DFT results

## KFeCr2O8 (space group C2/m)
r²SCAN+U results
elastic modulus c46: 0.2 GPa